the molecular O₂ interstitial defect in a-InGaZnO₄ cooled at a rate of 3 K ps⁻¹ (site adjoining a void, optimized at q = 0 to O₂ of spin multiplicity 3, one O with a 2.58 Å bond to In, the other with no M–O bond) was studied in r2SCAN meta-GGA (remark: a learned potential made the glass; not checked against measurements, and a related check on crystals missed; one site in one model), where its (0/2-) transition level below the conduction band equals 0.52 eV, its (0/-) acceptor level below the conduction band equals 0.65 eV and its (-/2-) double acceptor level below the conduction band equals 0.39 eV.